DFT results

PBEsol on r2SCAN geometries predicts that Cd migration by the vacancy mechanism in MoN (Pnma) (on Mo's site, paired with a vacancy of Mo, axes b < c < a) (remark: not checked against measurements; the perfect host can distort, which makes this less sure; a structure wasn't relaxed in its final electronic state) has a solute-vacancy binding energy (positive if they attract) of 0.66 eV.
RPBE on r2SCAN geometries predicts that Hf diffusing by the vacancy mechanism in iridium dioxide (No. 136) (on the Ir sublattice, in a pair with one Ir vacancy) (remark: not checked against measurements; a structure wasn't relaxed in its final electronic state) has a solute-vacancy binding energy (positive if they attract) of 0.07 eV.
RPBE on r2SCAN geometries predicts that La migration by the vacancy mechanism in RuTi (Pm-3m) (on Ti's site, paired with a vacancy of Ti) (remark: not checked against measurements) has a solute-vacancy binding energy (positive if they attract) of 0.63 eV.
optB86b-vdW on r2SCAN geometries predicts that Co diffusing by the vacancy mechanism in trinickel silicide (No. 221) (on the Ni sublattice, in a pair with one Ni vacancy) (remark: not checked against measurements) has a solute-vacancy binding energy (positive if they attract) of 0.03 eV.
PBEsol on r2SCAN geometries predicts that Ca migration by the vacancy mechanism in Ti2CN (I41/amd) (an ordered alloy, on Ti's site, paired with a vacancy of Ti) (remark: not checked against measurements) has a solute-vacancy binding energy (positive if they attract) of -0.01 eV.
PBEsol on r2SCAN geometries gives Rh diffusing by the vacancy mechanism in tantalum mononitride (No. 189) (on the Ta sublattice, in a pair with one Ta vacancy) (remark: not checked against measurements; may not be converged with the cell's size) a solute-vacancy binding energy (positive if they attract) of -0.06 eV.
r2SCAN predicts that Ta migration by the vacancy mechanism in RuSi (Pm-3m) (on Ru's site, paired with a vacancy of Ru) (remark: not checked against measurements) has a solute-vacancy binding energy (positive if they attract) of -0.06 eV.
optB86b-vdW on r2SCAN geometries gives Ca diffusing by the vacancy mechanism in trimolybdenum silicide (No. 223) (on the Mo sublattice, in a pair with one Mo vacancy) (remark: not checked against measurements) a solute-vacancy binding energy (positive if they attract) of 1.50 eV.
PBEsol on r2SCAN geometries gives Ni diffusing by the vacancy mechanism in cobalt disilicide (No. 225) (begun from Ni on an Si site and an Si vacancy, lowest pair configuration with Ni relocated to an Co site) (remark: not checked against measurements; the host rearranges differently round the pair and the lone vacancy) a solute-vacancy binding energy (positive if they attract) of 0.42 eV.
RPBE on r2SCAN geometries gives Ca migration by the vacancy mechanism in Nb2N (P-31m) (on Nb's site, paired with a vacancy of Nb) (remark: not checked against measurements) a solute-vacancy binding energy (positive if they attract) of 0.33 eV.
optB86b-vdW on r2SCAN geometries predicts that Na diffusing by the vacancy mechanism in molybdenum monocarbide (No. 187) (on the Mo sublattice, in a pair with one Mo vacancy) (remark: not checked against measurements; the host rearranges differently round the pair and the lone vacancy) has a solute-vacancy binding energy (positive if they attract) of 1.10 eV.
r2SCAN predicts that Ti migration by the vacancy mechanism in MoP (P-6m2) (on Mo's site, paired with a vacancy of Mo) (remark: not checked against measurements; a structure wasn't relaxed in its final electronic state) has a solute-vacancy binding energy (positive if they attract) of 0.02 eV.
PBEsol on r2SCAN geometries gives Ni diffusing by the vacancy mechanism in rhodium aluminide (No. 221) (on the Rh sublattice, in a pair with one Rh vacancy) (remark: not checked against measurements) a solute-vacancy binding energy (positive if they attract) of 0.13 eV.
r2SCAN predicts that Ca migration by the vacancy mechanism in OsAl (Pm-3m) (on Al's site, paired with a vacancy of Al) (remark: not checked against measurements; in the lowest pair an atom of Os has filled the Al vacancy and left its own site empty) has a solute-vacancy binding energy (positive if they attract) of 0.83 eV.
r2SCAN predicts that Ge diffusing by the vacancy mechanism in pentatitanium trisilicide (No. 193) (begun from Ge on an Ti site and an Ti vacancy, lowest pair configuration with Ge relocated to an Si site) (remark: not checked against measurements; the host rearranges differently round the pair and the lone vacancy) has a solute-vacancy binding energy (positive if they attract) of 0.34 eV.
RPBE on r2SCAN geometries predicts that Zn migration by the vacancy mechanism in Mo3Al (Pm-3n) (on Mo's site, paired with a vacancy of Mo) (remark: not checked against measurements) has a solute-vacancy binding energy (positive if they attract) of 0.86 eV.
optB86b-vdW on r2SCAN geometries gives Be diffusing by the vacancy mechanism in titanium silicocarbide (No. 194) (on the Si sublattice, in a pair with one Si vacancy) (remark: not checked against measurements) a solute-vacancy binding energy (positive if they attract) of -0.02 eV.
r2SCAN gives W diffusing by the vacancy mechanism in zirconium disilicide (No. 63) (substitutional on the Zr site, bound to V_Zr, lattice parameters c < a < b) (remark: not checked against measurements) a solute-vacancy binding energy (positive if they attract) of 0.45 eV.
r2SCAN predicts that Ni diffusing by the vacancy mechanism in titanium monosilicide (No. 62) (replacing titanium, paired with a titanium vacancy, with b < c < a) (remark: not checked against measurements) has a solute-vacancy binding energy (positive if they attract) of 0.39 eV.
r2SCAN gives Zn diffusing by the vacancy mechanism in Ti2AlC (No. 194) (on the Al sublattice, in a pair with one Al vacancy) (remark: not checked against measurements) a solute-vacancy binding energy (positive if they attract) of 0.07 eV.
r2SCAN gives Na diffusing by the vacancy mechanism in tantalum monocarbide (No. 225) (on the Ta sublattice, in a pair with one Ta vacancy) (remark: not checked against measurements) a solute-vacancy binding energy (positive if they attract) of -0.18 eV.
RPBE on r2SCAN geometries predicts that Co diffusing by the vacancy mechanism in titanium disilicide (No. 63) (on the Si site, paired with a V_Si, axes a < c < b) (remark: not checked against measurements) has a solute-vacancy binding energy (positive if they attract) of -0.17 eV.